HfGe₃Si₂N₈ (space group Pm, No. 6) was studied in PBE0@PBE, where its calculated band gap equals 4.32 eV. Within DFT-PBEsol, an arsenic atom occupying a silicon lattice site (As_{Si}) (next to 2 Mo, 5 Si and 3 W) in WMoSi₄ (space group P2₁/m, No. 11) (1 in 16) is found to have a cell parameter a of 4.531 Å, a unit-cell parameter b of 4.538 Å, a unit-cell edge length c of 7.859 Å, a mean dopant-site bond length (CN = 10) of 2.647 Å and a volume change per atom of 0.971 %. Sc₂Cd₂InGaC₄ (space group I4̄2m, No. 121) was studied in DFT-PBE, where its calculated density equals 5.482 g cm⁻³, its mean distance to the closest neighbouring atom equals 2.346 Å, its cell parameter a equals 5.436 Å, its unit-cell edge length c equals 11.22 Å, its average distance between In and its 8 nearest neighbours equals 2.619 Å and its average distance between Ga and its 8 nearest neighbours equals 2.499 Å. Al₈N₂As₄SbP (space group Fmm2, No. 42) was studied in DFT-r2SCAN, where its calculated density equals 3.761 g cm⁻³, its mean distance to the closest neighbouring atom equals 2.276 Å, its cell parameter a equals 7.635 Å, its unit-cell parameter b equals 7.667 Å, its unit-cell edge length c equals 21.01 Å and its average distance between Sb and its 4 nearest neighbours equals 2.557 Å.